Simulation summary

Mo (molybdenum), silicon substitutional, sublattice concentration 1/32; LDA; density of states N(E) averaged over approximately E<sub>F</sub> ± 0.4 eV: 0.656 states/eV per atom
HfNi<sub>2</sub>B<sub>2</sub> in I4/mmm, hafnium-site titanium, sublattice concentration 1/5; r2SCAN+SOC; density of states N(E) averaged over approximately E<sub>F</sub> ± 0.4 eV: 0.518 states/eV per atom
Ti<sub>5</sub>RhSb<sub>2</sub> in I4/mcm; HSE06; density of states N(E) averaged over approximately E<sub>F</sub> ± 0.4 eV: 0.823 states/eV per atom
TiTaV<sub>2</sub>O<sub>6</sub> in R3; PBEsol; density of states N(E) averaged over approximately E<sub>F</sub> ± 0.4 eV: 0.479 states/eV per atom; DOS spin polarization near E<sub>F</sub>: 34.33 %; largest atomic spin magnetic moment: 1.378 μB
NbBC in P-6m2; MS2; density of states N(E) averaged over approximately E<sub>F</sub> ± 0.4 eV: 0.353 states/eV per atom
NbReS<sub>2</sub>Te<sub>2</sub> in Imm2; SCAN+rVV10; density of states N(E) averaged over approximately E<sub>F</sub> ± 0.4 eV: 0.500 states/eV per atom
CoRh<sub>7</sub>Al<sub>8</sub> in Fd-3m, far configuration; vdW-DF3-opt1; density of states N(E) averaged over approximately E<sub>F</sub> ± 0.4 eV: 0.375 states/eV per atom
Mo2V2S5Se3 in Pm, Sb substituting for V (next to 1 S and 5 Se), 1 in 4; PBEsol; density of states N(E) averaged over approximately E<sub>F</sub> ± 0.4 eV: 0.509 states/eV per atom; DOS spin polarization near E<sub>F</sub>: 1.97 %; largest atomic spin magnetic moment: 0.351 μB
Fe<sub>7</sub>Pt<sub>3</sub>Ni<sub>2</sub> in P2/m, neutral iron monovacancy (site 2 of 5), 24 atoms/cell; r²SCAN; density of states N(E) averaged over approximately E<sub>F</sub> ± 0.4 eV: 0.672 states/eV per atom; DOS spin polarization near E<sub>F</sub>: -58.90 %; net μ<sub>spin</sub> per cell: 44.82 μB; largest atomic spin magnetic moment: 3.273 μB
Sr<sub>3</sub>Au<sub>9</sub>Ag<sub>2</sub> in C2/m, neutral silver-on-gold antisite defect (8-fold site), 28 atoms/cell; HSE06; density of states N(E) averaged over approximately E<sub>F</sub> ± 0.4 eV: 0.236 states/eV per atom
Fe<sub>2</sub>Co<sub>3</sub>Ge in P-3m1; r²SCAN; density of states N(E) averaged over approximately E<sub>F</sub> ± 0.4 eV: 0.285 states/eV per atom; DOS spin polarization near E<sub>F</sub>: -8.46 %; largest atomic spin magnetic moment: 3.178 μB
Sc<sub>6</sub>IrRh<sub>3</sub>Cu<sub>2</sub> in Cm; r²SCAN; density of states N(E) averaged over approximately E<sub>F</sub> ± 0.4 eV: 0.539 states/eV per atom; mixing enthalpy with respect to Cmmm Sc<sub>3</sub>Ir<sub>2</sub>Cu and Cmmm Sc<sub>3</sub>Rh<sub>2</sub>Cu: -3.461 meV atom⁻¹
Ca<sub>2</sub>Au<sub>4</sub>AgGa<sub>3</sub> in P-4m2; N12; density of states N(E) averaged over approximately E<sub>F</sub> ± 0.4 eV: 0.408 states/eV per atom
La<sub>2</sub>PtNi<sub>4</sub>Sb<sub>3</sub> in C222, antimony-site cadmium (5-fold site), sublattice concentration 1/9; r²SCAN; density of states N(E) averaged over approximately E<sub>F</sub> ± 0.4 eV: 0.676 states/eV per atom
CoNi<sub>3</sub>Si<sub>8</sub> in Cmmm, neutral silicon self-interstitial, 24 atoms/cell; PBEsol; density of states N(E) averaged over approximately E<sub>F</sub> ± 0.4 eV: 0.298 states/eV per atom
Mg<sub>3</sub>Ag<sub>12</sub>Al in P4/mmm, neutral silver monovacancy (site 4 of 5), 32 atoms/cell; r²SCAN; density of states N(E) averaged over approximately E<sub>F</sub> ± 0.4 eV: 0.289 states/eV per atom
Sc<sub>3</sub>ZrSn<sub>2</sub>N<sub>2</sub> in P3m1, neutral nitrogen monovacancy (next to 3 Sc and 3 Zr), 32 atoms/cell; HSEsol; density of states N(E) averaged over approximately E<sub>F</sub> ± 0.4 eV: 0.345 states/eV per atom
MgPd<sub>3</sub>In<sub>3</sub> in R-3m, indium-site gallium, sublattice concentration 1/12; HSE06; density of states N(E) averaged over approximately E<sub>F</sub> ± 0.4 eV: 0.329 states/eV per atom
MgNi<sub>3</sub> in C2/m, magnesium-site indium (20-fold site), sublattice concentration 1/9; r²SCAN; density of states N(E) averaged over approximately E<sub>F</sub> ± 0.4 eV: 0.931 states/eV per atom; DOS spin polarization near E<sub>F</sub>: -48.22 %; net μ<sub>spin</sub> per cell: 11.81 μB; largest atomic spin magnetic moment: 0.512 μB
rock salt indium phosphide in Fm-3m, phosphorus-site tin, sublattice concentration 1/27; HSE06 (remark: doubtful); density of states N(E) averaged over approximately E<sub>F</sub> ± 0.4 eV: 0.318 states/eV per atom
Ta<sub>3</sub>Re<sub>3</sub>S<sub>11</sub>Cl in P1, pair in the middle configuration; HSE06+D3(BJ); density of states N(E) averaged over approximately E<sub>F</sub> ± 0.4 eV: 0.149 states/eV per atom
L12 TaRh<sub>3</sub>, tantalum-site iron, sublattice concentration 1/8; r2SCAN+rVV10; density of states N(E) averaged over approximately E<sub>F</sub> ± 0.4 eV: 0.608 states/eV per atom; DOS spin polarization near E<sub>F</sub>: 4.77 %; net μ<sub>spin</sub> per cell: 4.295 μB; largest atomic spin magnetic moment: 3.550 μB
Zr<sub>6</sub>SiSb<sub>2</sub> in P31m, neutral silicon-on-antimony antisite defect, 27 atoms/cell; r2SCAN-L (remark: doubtful: the average over energy may be far from the value at the Fermi level itself, and can even change the other way); density of states N(E) averaged over approximately E<sub>F</sub> ± 0.4 eV: 0.495 states/eV per atom
CaRhAl<sub>11</sub> in P-1, neutral aluminum self-interstitial, 26 atoms/cell; PBEsol; density of states N(E) averaged over approximately E<sub>F</sub> ± 0.4 eV: 0.397 states/eV per atom
Rh<sub>2</sub>Ga<sub>5</sub> in C2/c; PBEsol; density of states N(E) averaged over approximately E<sub>F</sub> ± 0.4 eV: 0.237 states/eV per atom; G<sub>VRH</sub>: 57.60 GPa; E<sub>VRH</sub>: 148.7 GPa; ν<sub>H</sub>: 0.290; longitudinal wave speed c<sub>L</sub> in a polycrystal: 4.812 km/s; transverse acoustic velocity v<sub>T</sub> in polycrystalline form: 2.615 km/s
Ta<sub>9</sub>ReSi<sub>17</sub> in C2; r²SCAN; density of states N(E) averaged over approximately E<sub>F</sub> ± 0.4 eV: 0.339 states/eV per atom
Mg<sub>2</sub>Au<sub>3</sub>Ag<sub>3</sub> in Immm, gold-site mercury (14-fold site), sublattice concentration 1/12; BEEF-vdW; density of states N(E) averaged over approximately E<sub>F</sub> ± 0.4 eV: 0.285 states/eV per atom
HfTiNi2Cu2Ga2 in P-4m2, neutral Ti vacancy, 32-atom cell; r2SCAN+SOC; density of states N(E) averaged over approximately E<sub>F</sub> ± 0.4 eV: 0.466 states/eV per atom
Ba<sub>5</sub>Ca in Amm2, neutral calcium-on-barium antisite defect (site 1 of 5), 36 atoms/cell; optB88-vdW; density of states N(E) averaged over approximately E<sub>F</sub> ± 0.4 eV: 1.550 states/eV per atom
ordered TaW<sub>0.5</sub>Mo<sub>0.5</sub> in Fm-3m, neutral tungsten-on-molybdenum antisite defect, 32 atoms/cell; PBEsol; density of states N(E) averaged over approximately E<sub>F</sub> ± 0.4 eV: 0.716 states/eV per atom
Zr5Ga4 in P63/mcm, Ta substituting for Zr (14-fold site), 1 in 20; r2SCAN-L; density of states N(E) averaged over approximately E<sub>F</sub> ± 0.4 eV: 0.885 states/eV per atom
TaSnS<sub>2</sub>Se<sub>2</sub> in P-3m1, neutral tin-on-tantalum antisite defect, 24 atoms/cell; HSE06+D3(BJ); density of states N(E) averaged over approximately E<sub>F</sub> ± 0.4 eV: 0.201 states/eV per atom